* CaMg4Si3 (P4/mmm, no. 123): r2SCAN reflectance at 450 nm 53 %, reflectance at 550 nm 50 %, reflectance at 633 nm 47 %, reflectance at 650 nm 46 %
* As2CaFeRu (I-4m2, no. 119): r2SCAN + SOC magnetocrystalline anisotropy constant 0.51 MJ/m³, E_MCA 0.29 meV per magnetic atom
* Tm2Mn3Si5 (P4/mnc): r2SCAN V/N 15.1 A^3/atom
* AuCoSc3 (Fmmm, no. 69): r2SCAN computed E_g 0.00 eV
* MgTi2Zr3 (P4/mmm, no. 123): r2SCAN ε″ (interband, 0.5 eV) 63, ε″ (interband, 0.75 eV) 52, ε″ (interband, 1 eV) 42, ε″ (interband, 1.25 eV) 39, ε″ (interband, 1.5 eV) 34, ε″ (interband, 2 eV) 24
* CaFeO14P4V (P1, no. 1): r2SCAN+U minimum phosphorus–oxygen bond distance d_min 1.49 Å, minimum vanadium–oxygen bond distance d_min 1.92 Å, minimum iron–oxygen bond distance d_min 1.95 Å, minimum calcium–oxygen bond distance d_min 2.33 Å
* KSrVO4 (Pnma): r2SCAN minimum vanadium–oxygen bond distance d_min 1.69 Å, minimum strontium–oxygen bond distance d_min 2.55 Å, minimum potassium–oxygen bond distance d_min 2.57 Å
* Mg4Au2Zn (R-3m): r2SCAN ε″ (interband, 3 eV) 4.6, ε″ (interband, 5 eV) 3.3